Simulation summary

## Al3Sc (Pm-3m), dissolved Cr, rich limits set by the pure elements or spontaneous vacancies, ignoring other compounds
PBEsol on r2SCAN geometries results
remark: the same calculation in r2SCAN missed its lab check
equilibrium activation energy for diffusion by the Al vacancy mechanism, relative to its most stable site (Al-rich limit): 3.68 eV
Sc-rich equilibrium activation enthalpy of diffusion via V_Al, with its most stable site as the zero of energy: 2.27 eV

## CuAl2 (copper dialuminide) (I4/mcm), hafnium impurity atoms dissolved, rich limits set by the pure elements or spontaneous vacancies, ignoring other compounds
PBEsol on r2SCAN geometries results
remark: the same calculation in r2SCAN missed its lab check
Cu-rich equilibrium activation enthalpy of diffusion via V_Al, with its most stable site as the zero of energy: 1.81 eV
equilibrium activation energy for diffusion by the Al vacancy mechanism, relative to its most stable site (Al-rich limit): 2.07 eV